Computed values

PBEsol predicts that Cu_3 supported on non-terminated Si(100) with a p(2×2) buckled-dimer structure (lowest form found, unreacted with the surface) (remark: the same calculation in r2SCAN+rVV10 missed its lab check; may include a change of the surface itself; an atom lies within the surface; includes the cost of raising sunken adatoms to the surface; the intact adatom is only metastable) has an average adatom–adatom binding energy per atom of the cluster, isolated-adatom reference (positive = attractive) of -0.25 eV and an energy to remove one atom from the cluster as an isolated adatom of 0.01 eV.
RPBE gives a 2-atom Nb cluster on bare WC(0001), ending in W (lowest form found, unreacted with the surface) (remark: the same calculation in r2SCAN+rVV10 missed its lab check) an average adatom–adatom binding energy per atom of the cluster, isolated-adatom reference (positive = attractive) of 0.26 eV, an energy to remove one atom from the cluster as an isolated adatom of 0.53 eV, a ΔE per atom relative to bulk metal of 0.77 eV and a per-atom atomization energy of the supported cluster, to free atoms and the bare surface of 5.61 eV.
r²SCAN+rVV10 predicts that a 5-atom Mn cluster on TiN(111), with a full layer of O in the places of the next N (lowest form found, unreacted with the surface) (remark: this method missed its lab check; an idealized termination) has an average adatom–adatom binding energy per atom of the cluster, isolated-adatom reference (positive = attractive) of -0.06 eV, an energy to remove one atom from the cluster as an isolated adatom of -0.25 eV, a per-atom atomization energy of the supported cluster, to free atoms and the bare surface of 2.66 eV and a dissociation energy into adsorbed 3-atom and 2-atom clusters of -0.21 eV.
RPBE predicts that Pt_5 adsorbed on the (2×1) O/W(110) surface with 0.50 ML O in triply coordinated sites (lowest form found, unreacted with the surface) (remark: the same calculation in r2SCAN+rVV10 missed its lab check; a larger cell may hold a lower, longer shape; rests on an intact structure that is metastable against reacting with the surface) has an average adatom–adatom binding energy per atom of the cluster, isolated-adatom reference (positive = attractive) of -0.45 eV, an energy to remove one atom from the cluster as an isolated adatom of -1.20 eV, a ΔE per atom relative to bulk metal of 0.57 eV, a per-atom atomization energy of the supported cluster, to free atoms and the bare surface of 4.26 eV and a dissociation energy into adsorbed 3-atom and 2-atom clusters of -2.68 eV.
RPBE gives Pd4/Pt(111) (lowest form found, unreacted with the surface) (remark: the same calculation in r2SCAN+rVV10 missed its lab check) an average adatom–adatom binding energy per atom of the cluster, isolated-adatom reference (positive = attractive) of 0.11 eV, an energy to remove one atom from the cluster as an isolated adatom of 0.17 eV, a per-atom atomization energy of the supported cluster, to free atoms and the bare surface of 2.79 eV and a dissociation energy into adsorbed 2-atom and 2-atom clusters of 0.29 eV.
rev-vdW-DF2 gives Pt_5 on hydroxylated m-HfO2(-111) (2.3 terminal and 2.3 bridging OH groups per nm²) (lowest form found, unreacted with the surface) (remark: the same calculation in r2SCAN+rVV10 missed its lab check; the flat form isn't level) an average adatom–adatom binding energy per atom of the cluster, isolated-adatom reference (positive = attractive) of 0.44 eV, an energy to remove one atom from the cluster as an isolated adatom of 0.62 eV and a ΔE per atom relative to bulk metal of 1.71 eV.
rev-vdW-DF2 gives an adsorbed zinc cluster of 2 atoms on clean GaAs(110) (lowest form found, unreacted with the surface) (remark: the same calculation in r2SCAN+rVV10 missed its lab check) an average adatom–adatom binding energy per atom of the cluster, isolated-adatom reference (positive = attractive) of -0.05 eV, an energy to remove one atom from the cluster as an isolated adatom of -0.09 eV, a ΔE per atom relative to bulk metal of 0.48 eV and a per-atom atomization energy of the supported cluster, to free atoms and the bare surface of 0.63 eV.
rev-vdW-DF2 predicts that the Re cluster of 6 atoms on the hydroxylated α-Al2O3(0001) surface, with 15.3 bridging OH per nm² (lowest form found, unreacted with the surface) (remark: the same calculation in r2SCAN+rVV10 missed its lab check; rests on an intact structure that is metastable against reacting with the surface) has an average adatom–adatom binding energy per atom of the cluster, isolated-adatom reference (positive = attractive) of 4.25 eV, an energy to remove one atom from the cluster as an isolated adatom of 6.49 eV, a ΔE per atom relative to bulk metal of 3.23 eV, a per-atom atomization energy of the supported cluster, to free atoms and the bare surface of 4.85 eV, a dissociation energy into adsorbed 4-atom and 2-atom clusters of 7.30 eV and a dissociation energy into adsorbed 3-atom and 3-atom clusters of 7.96 eV.
PBEsol predicts that a 2-atom Nb cluster on monolayer WSe2 (lowest form found, unreacted with the surface) (remark: the same calculation in r2SCAN+rVV10 missed its lab check; the intact adatom is only metastable) has an average adatom–adatom binding energy per atom of the cluster, isolated-adatom reference (positive = attractive) of 1.33 eV and an energy to remove one atom from the cluster as an isolated adatom of 2.66 eV.
r²SCAN+rVV10 predicts that a 3-atom Zn cluster on bare tetragonal W2N(001), of the β-Mo2N type (lowest form found, unreacted with the surface) (remark: this method missed its lab check; the program warned about an electronic state; the slab's magnetism may be an artefact; the surface is metastable, as it has a lower form) has an average adatom–adatom binding energy per atom of the cluster, isolated-adatom reference (positive = attractive) of -0.05 eV and an energy to remove one atom from the cluster as an isolated adatom of 0.33 eV.
r²SCAN+rVV10 predicts that Nb2/Ag(111) (lowest form found, unreacted with the surface) (remark: this method missed its lab check) has an average adatom–adatom binding energy per atom of the cluster, isolated-adatom reference (positive = attractive) of 1.43 eV, an energy to remove one atom from the cluster as an isolated adatom of 2.86 eV, a ΔE per atom relative to bulk metal of 2.77 eV and a per-atom atomization energy of the supported cluster, to free atoms and the bare surface of 3.99 eV.
rev-vdW-DF2 gives Ru_2 on single-layer MoTe2 (lowest form found, unreacted with the surface) (remark: the same calculation in r2SCAN+rVV10 missed its lab check; an atom lies within the surface; includes the cost of raising sunken adatoms to the surface; rests on an intact structure that is metastable against reacting with the surface; a cluster changed between flat and heaped in this method; the flat form isn't level) an average adatom–adatom binding energy per atom of the cluster, isolated-adatom reference (positive = attractive) of -1.25 eV and an energy to remove one atom from the cluster as an isolated adatom of -2.51 eV.
r²SCAN+rVV10 gives ZnO(10-10)-supported Co_4 (clean surface, wurtzite phase) (lowest form found, unreacted with the surface) (remark: this method missed its lab check; rests on an intact structure that is metastable against reacting with the surface; the flat form isn't level) an average adatom–adatom binding energy per atom of the cluster, isolated-adatom reference (positive = attractive) of 0.69 eV, an energy to remove one atom from the cluster as an isolated adatom of 1.01 eV, a per-atom atomization energy of the supported cluster, to free atoms and the bare surface of 3.17 eV and a dissociation energy into adsorbed 2-atom and 2-atom clusters of 1.07 eV.
PBEsol gives a cluster of 2 ruthenium atoms on the otherwise adsorbate-free (110) face of rutile TiO2 (lowest form found, unreacted with the surface) (remark: the same calculation in r2SCAN+rVV10 missed its lab check; the intact adatom is only metastable; depends on the slab's thickness) an average adatom–adatom binding energy per atom of the cluster, isolated-adatom reference (positive = attractive) of 1.02 eV and an energy to remove one atom from the cluster as an isolated adatom of 2.03 eV.
r²SCAN+rVV10 gives an adsorbed rhodium cluster of 3 atoms on clean RuO2(110) (lowest form found, unreacted with the surface) (remark: this method missed its lab check; the intact adatom is only metastable; the slab's magnetism may be an artefact; its magnetic state differs between methods) an average adatom–adatom binding energy per atom of the cluster, isolated-adatom reference (positive = attractive) of 0.85 eV and an energy to remove one atom from the cluster as an isolated adatom of 1.61 eV.
PBEsol gives a 2-atom Ag cluster on Mo(110), with half a layer of O in threefold hollows (2×1) (lowest form found, unreacted with the surface) (remark: the same calculation in r2SCAN+rVV10 missed its lab check; rests on an intact structure that is metastable against reacting with the surface) an average adatom–adatom binding energy per atom of the cluster, isolated-adatom reference (positive = attractive) of 0.14 eV, an energy to remove one atom from the cluster as an isolated adatom of 0.28 eV, a ΔE per atom relative to bulk metal of 0.61 eV and a per-atom atomization energy of the supported cluster, to free atoms and the bare surface of 2.47 eV.
rev-vdW-DF2 predicts that a cluster of 3 In atoms on α-cristobalite SiO2(101) terminated by 2.4 OSi(CH3)3 and 2.4 OH groups per square nanometer (lowest form found, unreacted with the surface) (remark: the same calculation in r2SCAN+rVV10 missed its lab check; an atom lies within the surface; may include a change of the surface itself) has an average adatom–adatom binding energy per atom of the cluster, isolated-adatom reference (positive = attractive) of 0.60 eV and an energy to remove one atom from the cluster as an isolated adatom of 1.12 eV.
PBEsol predicts that an adsorbed niobium cluster of 2 atoms on clean GaN(10-10) (lowest form found, unreacted with the surface) (remark: the same calculation in r2SCAN+rVV10 missed its lab check; the intact adatom is only metastable; rests on an intact structure that is metastable against reacting with the surface) has an average adatom–adatom binding energy per atom of the cluster, isolated-adatom reference (positive = attractive) of 0.10 eV and an energy to remove one atom from the cluster as an isolated adatom of 0.20 eV.